Q: What does PBEsol on r2SCAN+rVV10 geometries give for a free-standing (110) film of 5 cation layers cut from polar orthorhombic (Pmn21) HfO2 (indexed on a 3.4 × 5.1 × 3.8 Å cell, with 1 HF taken up on each face per 47 Å² cell) (remark: not checked against measurements)?
A: The surface energy γ (mean of both faces, relative to the crystal and free HF at 0 K) is 0.61 J m-2, the relative energy ΔE taking the bulk m-phase (P21/c) and isolated HF at 0 K as zero is 293.1 meV per cation, the energy of the parent bulk crystal relative to the bulk monoclinic (P21/c) phase is 115.1 meV per cation and the average adsorption energy E_ads per HF molecule, referenced to the clean slab (negative if favourable) is -2.112 eV.

Q: What does PBEsol on r2SCAN+rVV10 geometries give for a free-standing (011) slab of monoclinic (P21/c) Hf0.5Zr0.5O2 with 3 cation layers (alternating Hf/Zr atomic layers, clean surfaces) (remark: not checked against measurements)?
A: The surface energy γ (mean of both faces) is 1.65 J m-2, the relative energy ΔE referenced to monoclinic P21/c bulk is 1287.4 meV per cation and the magnitude of the vacuum-level offset between the two faces is 0.70 eV.

Task: estimate the r2SCAN+rVV10 result for a free-standing (111) slab of monoclinic (P21/c) ZrO2 with 5 cation layers (NH3 coverage of 1 per 49 Å² on each side) (remark: not checked against measurements).
Answer: surface energy γ (mean of both faces, relative to the crystal and free NH3 at 0 K) 1.06 J m-2, relative energy ΔE taking the bulk m-phase (P21/c) and isolated NH3 at 0 K as zero 328.4 meV per cation and average adsorption energy E_ads per NH3 molecule, referenced to the clean slab (negative if favourable) -1.539 eV